{"formula": "Y₄Sb₃S", "sg": "Pmm2", "case": "+1.5% biaxial strain in the (100) plane, other dimensions held", "xc": "r2SCAN meta-GGA", "DOS near E_F (about ±0.2 eV) [states/eV per atom]": 0.352, "E_strained − E_unstrained [meV atom⁻¹]": 6.350, "half-trace of the in-plane stress tensor (compression negative) [GPa]": 2.337}
{"formula": "Na₂H₂Te", "sg": "C2/c", "xc": "mBJ", "calculated VBM–CBM gap [eV]": 4.38}